Simulation summary

r2SCAN gives MgIn2Ga2O7 [P63mc] a volume of 11.6 Å³ per atom.